## monoclinic hafnium oxide, F<sub>O</sub>-V<sub>O</sub> associate, charge -1, on the O site with 4 Hf at 2.14 to 2.25 Å and the O site with 3 Hf at 2.04 to 2.14 Å, atom: F with 3 Hf at 2.11 to 2.25 Å and 4 O at 2.52 to 2.73 Å, part of the defect
r2SCAN ΔSCF results
remark: such values missed their lab check, which had only other elements
F 1s XPS chemical shift vs. F on the O site (q = +1): -0.77 eV
initial-state F 1s binding-energy shift with respect to the F_O defect with charge +1: -0.62 eV
final-state component of the F 1s CLS (vs. F_O with q = +1): -0.15 eV

## alpha-Al2O3 (R-3c), F on O's site next to a vacancy of O, charge +1, atom: F with 4 Al at 1.92 to 2.17 Å, part of the defect
PBEsol ΔSCF on r2SCAN geometries results
remark: such values missed their lab check, which had only other elements
F 1s XPS chemical shift vs. F on the O site (q = +1): -0.23 eV